1. (100) monoclinic RuNiGe2 surface (P2_1), 14.1-Å-thick slab: LDA work function 4.68 eV
2. orthorhombic GaAlNP (Pmm2), zinc on the gallium site (Zn_Ga), 1/8 substitution: PBEsol density of states within about 0.4 eV of the Fermi level 0.126 states/eV per atom
3. cubic RbKRhF6 (F-43m), neutral rubidium vacancy (V_Rb), 36-atom simulation cell: PBE net spin moment of the cell 4.921 μB, largest spin moment on one atom 0.778 μB
4. monoclinic SnGe2Si3N8 (C2), neutral germanium vacancy (V_Ge), 28-atom simulation cell: PW91 calculated widest gap near the Fermi level 1.438 eV, calculated gap between filled and empty levels 0.094 eV